DFT results

| crystal | symmetry | case | theory | remark | A_iso(¹⁷⁷Hf) [MHz] | dipolar ¹⁷⁷Hf hyperfine coupling constant T (A∥ = a_iso + 2T) [MHz] |
|---|---|---|---|---|---|---|
| monoclinic HfO2 | P21/c | F on O's site next to Sc on Hf's site, charge -1, spin 1/2, on the O site with 3 Hf at a mean 2.08 Å, about C1 symmetry, nucleus: Hf with 7 O at 2.05 to 2.24 Å, 3.39 Å from the atom with the most spin | DFT-HSE06 | hardly checked against measurements for such a metal; the orbital term is left out, and may be large; the isotropic part lacks core polarization | 19.5 | -0.99 |